DFT results

Compound  Symmetry  Method  Calculated band gap [eV]
monoclinic TaZn2Y2N5  Cm, no. 8  r2SCAN  0.36